compound & system & theory & remark & isotropic aggregate bulk modulus, (K$_{V}$ + K$_{R}$)/2 [GPa] & isotropic aggregate shear modulus, (G$_{V}$ + G$_{R}$)/2 [GPa] \\
\hline
yttrium- and gallium-doped Pca2_1 Hf$_{0.5}$Zr$_{0.5}$O$_{2}$ with the two dopants on 6.25% and 6.25% of the cation sites respectively and 3.12% of the O sites vacant for charge compensation & fully relaxed, single Hf$_{14}$Zr$_{14}$Y$_{2}$Ga$_{2}$O$_{62}$ SQS & r2SCAN+rVV10 & not checked against measurements & 203 & 91 \\